Computed values

PET-OMat-S (machine-learned potential) gives Ag1 Ni2 Sn1 in P6₃/mmc a bulk modulus B0 of 118 GPa.

DFT (PBEsol) gives Cd2 S3 Se1 Zn2 in R3m a bulk modulus B0 of 65 GPa.

DFT (PBEsol) predicts that Nb3 Pt4 Zn1 in I4/mmm has a bulk modulus B0 of 241 GPa.

PET-MAD-S 1.6+D3(BJ) (machine-learned potential) predicts that Al4 Ga3 Sb7 in R3m has a bulk modulus B0 of 52 GPa.

PET-OMAD-S (machine-learned potential) predicts that Cs1 In1 S2 in I4/mcm has a bulk modulus B0 of 22 GPa.

HSE12s gives Ti2CuIn in P4/mmm a bulk modulus B0 of 103 GPa.

DFT (PBEsol) predicts that Al1 Y1 Zr1 in P4/nmm has a bulk modulus B0 of 71 GPa.

SOGGA gives GeSi10C in P3m1 a bulk modulus B0 of 98 GPa.

PET-OMAD-S (machine-learned potential) predicts that ordered W₀.₇₅Mo₀.₂₅N in P6̄m2 has a bulk modulus B0 of 354 GPa.

DFT (PBEsol) predicts that Fe1 Lu2 O6 Zn1 in R3̄ has a bulk modulus B0 of 144 GPa.

DFT (PBEsol) gives ordered Mo₀.₇₅W₀.₂₅O₂ in Pm3̄m a bulk modulus B0 of 297 GPa.

r2SCAN meta-GGA predicts that Cd1 Hg1 S4 Sn1 Zn1 in Pm has a bulk modulus B0 of 21 GPa.

r2SCAN meta-GGA predicts that Nb1 Ni1 in P2₁/m has a bulk modulus B0 of 203 GPa.

PET-MAD-S 1.6 (machine-learned potential) gives Ag3 Ca2 in P3̄m1 a bulk modulus B0 of 24 GPa.

r2SCAN meta-GGA predicts that F6 Ga1 Nb1 in P312 (remark: doubtful: it relaxed to a cell whose proportions differ from the given one's by over 8%) has a bulk modulus B0 of 12 GPa.

DFT (PBEsol) predicts that Ca2 Cl6 In1 Na1 in R3 has a bulk modulus B0 of 26 GPa.

DFT (PBEsol) gives Al1 N3 Zr4 in Pm3̄m a bulk modulus B0 of 187 GPa.

r2SCAN meta-GGA predicts that beta-cristobalite SiO2 in I-42d has a bulk modulus B0 of 23 GPa. When SiO2 (amorphous, silica glass) is measured, the bulk modulus is 37 GPa.

PET-OMAD-S (machine-learned potential) gives Te1 Zr3 in Pm3̄n a bulk modulus B0 of 100 GPa.

r2SCAN meta-GGA gives Co2 Ru1 V1 in P4/mmm a bulk modulus B0 of 282 GPa.

MACE-MPA-0 (machine-learned potential) predicts that Au1 Ga1 Sr4 in P4/mmm has a bulk modulus B0 of 22 GPa.

DFT (PBEsol) gives Cd2 Hg2 Mg1 O5 in P1 a bulk modulus B0 of 102 GPa.

SevenNet-0 (machine-learned potential) predicts that Cu2 Ir1 Mn1 in I4/mmm has a bulk modulus B0 of 142 GPa.

DFT (PBEsol) predicts that Hf2ZrN4 in C2/m has a bulk modulus B0 of 203 GPa.

DFT (PBEsol) gives Ag1 Au2 Mg2 Y2 Zn1 in P4̄m2 a bulk modulus B0 of 83 GPa.

r2SCAN meta-GGA predicts that YZrB4 in P6/mmm has a bulk modulus B0 of 202 GPa.

DFT (PBEsol) gives Cu1 In1 S4 Sn1 in I4̄ a bulk modulus B0 of 35 GPa.

MACE-MPA-0 (machine-learned potential) predicts that Ca1 Mg2 Pt2 in I4/mmm has a bulk modulus B0 of 75 GPa.

DFT (PBEsol) gives Ge1 Hf1 Ni2 in P6₃/mmc a bulk modulus B0 of 186 GPa.

PET-OMAD-S (machine-learned potential) predicts that Na1 Rb1 Te1 in F4̄3m has a bulk modulus B0 of 15 GPa.

SevenNet-l3i5 (machine-learned potential) predicts that Ge2 Pb1 Si5 in R3m has a bulk modulus B0 of 63 GPa.

DFT (PBEsol) predicts that La1 Mg1 Rh4 in F4̄3m has a bulk modulus B0 of 159 GPa.